First-principles data

crystal  space group  case  method  remark  result
Ge-I  -  substitutional Co impurity, at the measured lattice, charge 0, spin 1/2, about C3v symmetry, nucleus: Ge with 4 Ge at 2.44 to 2.46 Å, 3.99 Å from the atom with the most spin, mean of 3 alike  r2SCAN on HSE06 geometries  may be spin-contaminated  local spin population from Voronoi analysis 0.002 electrons
elementary step CH₃CCH* + * → CH₃CC* + H* on NiAl(100) with Al termination  -  -  optB88-vdW//rev-vdW-DF2  the same calculation in rev-vdW-DF2 missed its lab check  intrinsic activation energy of the surface step, from the adsorbed reactant 1.32 eV; TS energy vs. gas-phase reactant -1.63 eV
Ga1 In1 O4 Zn1  R3m, rhombohedral  Ga-site As, ordered model, neutral, 1e20 defects/cm³  HSE06 (partly with r2SCAN force constants) + T-matrix and Boltzmann transport  the same calculation in r2SCAN missed its lab check; the real, disordered material conducts heat much less well  lattice contribution to the thermal conductivity in the c direction at 300 K 13.4 W/(m K)
interstitial Cu at the Σ7 (21-30) twin boundary in WC-type TaN  -  most stable interstitial site that displaces no host atom, one solute atom per 0.90 nm²  r2SCAN  not checked against measurements; it's nearly two separate defects in one place  ΔE_seg (bulk interstitial reference in TaN, negative = segregation favored) -6.01 eV
hydroxylated (101) face of α-cristobalite (SiO₂) bearing 4.9 Q³ silanols per nm²  -  etch step (*O)SiF(CH3)2 + HF(g) + H2O(g) → *OH + H2O(g) + SiF2(CH3)2(g) (HF breaking the last Si-O back bond, with H2O as the proton's relay), 1.63 nm² cell  HSE06-D3(BJ)//r2SCAN+rVV10 with a CCSD(T) cluster correction  r2SCAN+rVV10 missed its lab check on barriers  E(TS) − E(adsorbed reactants) 1.01 eV; transition-state energy relative to the separated reactants -0.19 eV; reverse barrier from the adsorbed products 0.95 eV; largest forward energy span between any two states of the reaction profile, including desorption 1.27 eV
amorphous In-Ga oxide (In:Ga = 3:1)  -  In atom (with a share of the trapped electrons; neighbours O at 2.11, 2.21, 2.23 and 2.24 Å; nearest metal In at 2.81 Å; 2.28 Å from the defect) at an O vacancy holding one H (charge -1; as H on metal; the missing O was bonded to 4 In; nearest metals In at 2.0 Å, In at 2.3 Å, In at 2.3 Å, In at 2.3 Å and In at 3.6 Å)  r2SCAN  such values missed their lab check, which had only other elements; a learned potential made the glass; it may ionize in a larger cell; metals trap two of the electrons, and in HSE06 such forms are almost never as stable as charge +1; the sign means little, as η is near 1  ¹¹⁵In C_Q -304 MHz; η (EFG) 0.91
HfO₂(-111) (monoclinic, hydroxylated, 2.3 terminal OH nm⁻² + 2.3 bridging OH nm⁻²)  -  surface Hf atom (bonded to 6 O and H; 1.6 Å below the adsorbate-free surface's top heavy atom) beside the adsorbed product of the step O-SiH2(NEt2)* + H2O → O-SiH2(OH)* + HNEt2 (earlier: SiH2(NEt2)2 binds at O-H and loses NEt2 as HNEt2), coverage 0.76 per nm²  r2SCAN on r2SCAN+rVV10 geometries  the product may have lower forms  ground-state partial charge on Hf from Bader analysis 2.61 e; Q_Bader of Hf (final state, incl. core-hole charge) 2.73 e
N1 Ti1  Fm-3m, cubic  densely packed B-step with triangular microfacets on the Ti termination of the (111) surface, unreconstructed, one layer high, from the vicinal (332) surface with terraces 13.8 Å wide, second lowest-energy edge termination in PBEsol at midway chemical potentials, whose least coordinated atom is Ti with 2 neighbours, with 0.33 fewer N atoms per period than the crystal and its terraces would have, for the Ti atom with 4 neighbours within 2.53 Å  PBEsol  -  displacement Δz from the ideal bulk site along the outward normal of the vicinal surface -0.16 Å; mean signed deviation of bond lengths from their bulk values -2.3 %; occupied d-band center relative to the Fermi level -2.89 eV